With HSE06, we obtain for KNO₃ phase IV a calculated smallest direct gap of 4.907 eV.
Calculations on AgPbSn (Fmmm) with PBEsol yield a lattice constant a of 5.698 Å, a lattice constant b of 9.842 Å, a lattice constant c of 10.28 Å, a density of 10.00 g/cm³, a mean distance to the nearest neighbour of 2.971 Å and a shortest distance between two atoms of 2.849 Å.
Calculations on the (010) surface of RhIrO4 (Cmmm) (9.7 Å film) with PBE yield a mean distance to the nearest neighbour of 1.969 Å, a distance between the film's outermost nuclei of 8.912 Å and a shortest distance between two atoms of 1.951 Å.
With PBE, we obtain for chlorine on the sulfur site (Cl_S) (6-fold site) in Nb₃S₄ (P6₃/m, #176) (1 in 16) (remark: doubtful) a density of states within about 0.4 eV of the Fermi level of 0.331 states/eV per atom.